{"compound": "conversion of Ta(NH2)I3* + H* to Ta(NH2)I2* + HI* on the N termination of ε-TaN(10-11)", "method": "RPBE//rev-vdW-DF2", "remark": "this method puts whole depositions too far uphill", "reaction energy E_rxn, non-interacting separate adsorbates [eV]": 1.67}
{"compound": "5-fold site of α-AlF3(01-12)", "system": "reaction Al(CF3COO)3* → Al vacancy + Al(CF3COO)3(g) at a top Al atom (originally bonded to 5 F), cell area 1.92 nm²", "method": "ωB97M-V//r2SCAN+rVV10", "remark": "not checked against measurements; a state may be metastable", "desorption energy of the etching product [eV]": 5.36}
{"compound": "SiO2(101) (α-cristobalite, single SiOH: 4.9 nm⁻²)", "system": "Sb atom (in C6H18ClSb2Si2; bonded to 2 Si and Sb) of the adsorbed product of the step O-SbCl2* + Sb(SiMe3)3 → O-SbCl(Sb(SiMe3)2)* + SiMe3Cl (earlier: SbCl3 binds at O-H and loses Cl as HCl), adsorption density 0.61 nm⁻²", "method": "r2SCAN on r2SCAN+rVV10 geometries", "remark": "the product may have lower forms", "ground-state Bader charge of Sb [e]": -0.46}
{"compound": "bare m-HfO2(001) surface", "system": "Si atom (bonded to 3 Cl and Si) of intact adsorbed Si2Cl6, adsorption density 0.95 nm⁻²", "method": "r2SCAN+rVV10", "remark": "the surface is metastable, as it has a lower form; at best metastable, as a reacted form is lower", "smallest bonded Si–Cl distance [Å]": 2.03, "Si-Cl bond length (max) [Å]": 2.19, "Si–Si bond length [Å]": 2.41, "height along the surface normal, measured from the adsorbate-free slab's topmost heavy atom [Å]": 2.3}
{"compound": "initially bare rutile TiO2(110), after replacing 3.5 O per nm² by S", "system": "reaction O(surface) + H2S(g) → S(surface) + H2O(g), cell area 1.15 nm²", "method": "HSE06//r2SCAN+rVV10", "remark": "not checked against measurements; sensitive to the slab's thickness", "average reaction energy from zero to this coverage [eV]": 0.63, "interval-averaged reaction energy (coverage from 2.6/nm² to the current coverage) [eV]": 0.48}
{"compound": "the 180° domain wall on (010) in polar orthorhombic (Pca21) ZrO2", "system": "with the tetragonal pattern reversed and the polar layers in register, which is locally Pbca", "method": "HSE06 on r2SCAN+rVV10 geometries", "remark": "not checked against measurements", "domain wall energy [mJ/m²]": -3.9, "barrier for the whole wall to move one step, with oxygen staying in its cation tetrahedron [mJ/m²]": 447.6}
{"compound": "clean GaSb(110)", "system": "reaction GaCl(g) → GaCl* (adsorption of a growth species), 1.58 nm² cell", "method": "HSE06-D3(BJ)//r2SCAN+rVV10", "remark": "not checked against measurements", "E_ad (< 0 for a bound adsorbate) [eV]": -1.48}
{"compound": "amorphous In-Zn oxide (In:Zn = 1:5)", "system": "O atom (bonded to 4 Zn; 3.70 Å from the defect) at an O vacancy with one H 2.3 Å away (charge -1; as H on metal; the missing O was bonded to 1 In and 4 Zn; the metals nearest to the vacant site are Zn at 1.5 Å, Zn at 1.7 Å, Zn at 2.0 Å, Zn at 2.4 Å and In at 2.4 Å)", "method": "r2SCAN", "remark": "not checked against measurements; a learned potential made the glass; it may ionize in a larger cell; metals trap two of the electrons, and in HSE06 such forms are almost never as stable as charge +1; without the cell's charged background, about 0.2 eV higher per unit of positive charge; with the core hole its sign may differ", "initial-state oxygen 1s core-electron binding energy minus its mean value in the film without defects [eV]": -0.10, "initial-state chemical shift of the O 1s XPS binding energy from the same atom's defect-free value [eV]": -0.09}
{"compound": "amorphous In-Ga-O with In:Ga = 1:1", "system": "In atom (bonded to 5 O; to 6 O without the defect; 2.31 Å from the defect) at an O vacancy holding one H (charge +1; as H on metal; the missing O was bonded to 1 In and 2 Ga; nearest metals Ga at 1.9 Å, In at 2.3 Å, Ga at 2.8 Å, In at 3.5 Å and In at 3.6 Å)", "method": "LAK on r2SCAN geometries", "remark": "such values missed their lab check, which had only other elements; a learned potential made the glass", "QCC C_Q for In-115 [MHz]": 353}
{"compound": "OH-capped Si(111) with 5.2 OH per nm² swapped for Cl (one OH on every top Si before exchange)", "system": "reaction OH(surface) + 1/2 Cl2(g) → Cl(surface) + 1/2 O2(g) + 1/2 H2(g), cell area 1.15 nm²", "method": "HSE06//r2SCAN+rVV10", "remark": "r2SCAN+rVV10 missed its lab check on metals", "average reaction energy from zero to this coverage [eV]": 1.51}
{"compound": "(0001)-oriented α-Al2O3 with a hydroxylated surface (15.3 bridging OH sites/nm²)", "system": "band of the antisymmetric Al-C stretch of CH3 bonded to Al (one mode per cell) at the reacting site after the step O-SiMe3* + AlMe3 → O-AlMe2* + SiMe4 (earlier: SiMe3(NMe2) binds at O-H and loses NMe2 as HNMe2), simulation cell of 1.4 nm²", "method": "PBEsol", "remark": "the product may have lower forms", "average length of the stretching bonds [Å]": 2.001}
{"compound": "3C-SiC", "space_group": "F-43m", "system": "Zn on Si's site, net spin 2 μB at charge 0 and 1 μB at charge -1", "method": "HISS", "remark": "such values missed their lab check", "classical (Franck-Condon) emission energy for radiative electron capture at charge 0 [eV]": 1.29, "vertical photoionization energy for electron emission from charge state -1 [eV]": 2.13, "vertical emission energy for radiative hole capture at charge state -1 [eV]": 0.62, "E_opt (vertical), hole photoionization to the valence band from charge 0 [eV]": 1.46}